First-principles data

formula	case	theory	remark	ΔE vs. AbBcA BaCcB stacking [meV per unit cell]	interlayer gap Δz between the interfacial atomic planes [Å]
bilayer of α-In2Se3-type In2S3 (fourfold side up) on α-In2Se3-type In2S3 (fourfold side down) in AbBcA AcBbA stacking	+4% equibiaxial strain, bottom-up stacking notation, uppercase anions	r2SCAN+rVV10	not checked against measurements	121.14	3.833